Calculations on the gas-phase ligand exchange Rh(CH2CHCHCH2)Cp + AlCl3 → Rh(CH2CHCHCH2)Cl + AlCpCl2 with r²SCAN-D4//ωB97X-D3(BJ) (remark: not checked against measurements) yield a ΔH_rxn at 298 K of 141.4 kJ/mol.

Calculations on the gas-phase ion-pair formation e⁻ + HfEt(NMe2)3 → HfEt(NMe2)2⁺ (rearranged) + NMe2⁻ + e⁻ with r²SCAN-D4//ωB97X-D3(BJ) (remark: not checked against measurements) yield a minimum energy thermochemically required for the reaction at 0 K of 8.88 eV.

With a mean-field microkinetic model on r²SCAN+rVV10//rev-vdW-DF2 (worse than guessing on published processes), we obtain for thermal ALD of TiSi2 on Si-terminated C54-TiSi2(111) from Ti(N(CH3)2)4, then SiH4, then H2 (doses: 10 Pa for 2 s then 100 Pa for 10 s then 100 Pa for 10 s, with 5 s purges) (remark: this model missed its lab check; growth from the precursor alone may be false; the model has no sink for the precursor's carbon, so any that stays limits growth; saturation is unsure, as dense layers rebuild the surface; no growth of TiSi2, with solid SiC favoured; that may be false, as this functional puts deposition too far uphill) a net areal density of Si atoms added per cycle at 100 °C of 0.00 atoms/nm², a net areal density of Ti atoms added per cycle at 100 °C of 0.00 atoms/nm², a net areal density of Si atoms added per cycle at 200 °C of 0.021 atoms/nm² and a net areal density of Ti atoms added per cycle at 200 °C of 0.011 atoms/nm².

With r²SCAN + transition-state theory with a kT/h prefactor, we obtain for a Si DB (back bonds: 2 Ge, 1 O) near the HfO₂/SiO₂/Si₀.₇₅Ge₀.₂₅(001) interface (Si₀.₇₅Ge₀.₂₅ pseudomorphic to Si) (0.4 Å into the Si0.75Ge0.25 from interface 4, the lower (001) face of Si0.75Ge0.25 against SiO2, total charge 0, reaction: Si-H + H′2 → Si-H′ + HH′) (remark: one path at one site in one model; the reactants have a lower arrangement; the same calculation in HSE06 missed its lab check) a log10 of the ZPE-corrected forward rate constant in s⁻¹ at 125 °C of -7.4 and a log10 of the ZPE-corrected forward rate constant in s⁻¹ at 400 °C of 1.1.